First-principles data

Crystal, Symmetry, Functional, "abs. cross section per particle volume (small sphere in water, 400–700 nm) [μm²/μm³]", "abs. cross section per particle volume (small sphere in water, 700–1350 nm) [μm²/μm³]"
Hf4Ni3As8, P-4m2, DFT-r2SCAN, 14, 4.2
Y3RhIr2InSn2, Amm2, DFT-r2SCAN, 14, 6.8
MnAu2, I4/mmm, DFT-r2SCAN, 25, 7.0
Zr4N3, C2/m, DFT-r2SCAN, 20, 5.9